θ-Al2O3 [C2/m], N on O's site next to a vacancy of Al, charge -1, spin 1/2, on the Al site with 4 O at a mean 1.77 Å and the O site with 3 Al at a mean 1.79 Å, about C1 symmetry, nucleus: O with 3 Al at 1.76 to 1.89 Å, 3.12 Å from the atom with the most spin / r2SCAN on HSE06 geometries (remark: this charge is never the stable one) / quadrupole coupling eQVzz/h of ¹⁷O 2.55 MHz / net spin on the atom (in its Voronoi cell) 0.016 electrons
beta-gallium sesquioxide [C2/m, monoclinic], Ca–Be defect pair (Ca_Ga–Be_Ga), charge -1, spin 1/2, on the Ga site with 4 O at a mean 1.84 Å and the Ga site with 6 O at a mean 2.00 Å, about C1 symmetry, nucleus: O with 1 Be at 1.73 Å, 1 Ga at 2.06 Å and 1 Ca at 2.33 Å, with the most spin / r2SCAN on HSE06 geometries / quadrupole coupling eQVzz/h of ¹⁷O -13.1 MHz / net spin on the atom (in its Voronoi cell) 0.784 electrons
monoclinic hafnium(IV) oxide, Y–Al defect pair (Y_Hf–Al_Hf), charge -1, spin 1/2, about C1 symmetry, nucleus: O with 3 Hf at 2.04 to 2.13 Å, 4.9 Å from the atom with the most spin / PBEsol on HSE06 geometries (remark: this charge is never the stable one; the sign means little, as η is near 1) / quadrupole coupling eQVzz/h of ¹⁷O -0.41 MHz
hafnium zirconate [Pc, monoclinic], W on the Hf site (W_Hf), polar orthorhombic phase, Hf and Zr in alternate (001) planes, charge -1, spin 3/2, about C1 symmetry, nucleus: O with 1 Hf at 2.03 Å and 2 Zr at 2.03 to 2.14 Å, 2.8 Å from the atom with the most spin / r2SCAN on HSE06 geometries (remark: the sign means little, as η is near 1) / quadrupole coupling eQVzz/h of ¹⁷O 0.83 MHz
magnesium monoxide, Rh on the Mg site (Rh_Mg), charge +2, spin 1/2, about D4h symmetry, nucleus: O with 1 Rh at 2.04 Å and 5 Mg at 2.13 to 2.22 Å, 2.04 Å from the atom with the most spin, mean of 2 alike / r2SCAN on HSE06 geometries / quadrupole coupling eQVzz/h of ¹⁷O -5.91 MHz / net spin on the atom (in its Voronoi cell) -0.012 electrons
hafnium(IV) silicate [I4₁/amd, tetragonal], Cu on the Hf site (Cu_Hf), charge 0, spin 3/2, about Cs symmetry, nucleus: O with 1 Si at 1.67 Å and 1 Hf at 2.15 Å, 2.88 Å from the atom with the most spin / r2SCAN on HSE06 geometries (remark: a lower, rearranged state exists; the ground state is unsure) / quadrupole coupling eQVzz/h of ¹⁷O -10.2 MHz / net spin on the atom (in its Voronoi cell) 0.623 electrons
baddeleyite (zirconium(IV) oxide), La–Ge defect pair (La_Zr–Ge_Zr), charge 0, spin 1/2, about C1 symmetry, nucleus: O with 3 Zr at 2.13 to 2.18 Å and 1 O at 2.15 Å, with the most spin / r2SCAN on HSE06 geometries (remark: a lower, rearranged state exists) / quadrupole coupling eQVzz/h of ¹⁷O -7.51 MHz / net spin on the atom (in its Voronoi cell) 0.524 electrons
sinoite (disilicon dinitride oxide), F–Al defect pair (F_O–Al_Si), charge -1, spin 1/2, about C1 symmetry, nucleus: O with 2 Si at 1.62 to 1.63 Å, 3.9 Å from the atom with the most spin / r2SCAN on HSE06 geometries (remark: this charge is never the stable one) / quadrupole coupling eQVzz/h of ¹⁷O -5.12 MHz / net spin on the atom (in its Voronoi cell) 0.005 electrons
hexagonal germanium(IV) oxide, Hf–F defect pair (Hf_Ge–F_O), charge 0, spin 1/2, about C1 symmetry, nucleus: O with 2 Ge at 1.74 to 1.77 Å, 1.77 Å from the atom with the most spin, the higher in isotropic coupling's size of 2 such / r2SCAN on HSE06 geometries (remark: this charge is never the stable one) / quadrupole coupling eQVzz/h of ¹⁷O -6.44 MHz / net spin on the atom (in its Voronoi cell) 0.141 electrons
alpha-quartz silicon(IV) oxide, Ag on the Si site (Ag_Si), charge +1, spin 1, about C1 symmetry, nucleus: O with 2 Si at 1.60 to 1.62 Å, 2.54 Å from the atom with the most spin / r2SCAN on HSE06 geometries (remark: a lower, rearranged state exists; may be spin-contaminated) / quadrupole coupling eQVzz/h of ¹⁷O -4.60 MHz / net spin on the atom (in its Voronoi cell) 0.097 electrons
zircon-type ZrSiO₄, P–Al defect pair (P_Si–Al_Si), charge +1, spin 1/2, about Cs symmetry, nucleus: O with 1 Al at 1.81 Å and 2 Zr at 2.23 to 2.34 Å, with the most spin / r2SCAN on HSE06 geometries / quadrupole coupling eQVzz/h of ¹⁷O -11.6 MHz / net spin on the atom (in its Voronoi cell) 0.699 electrons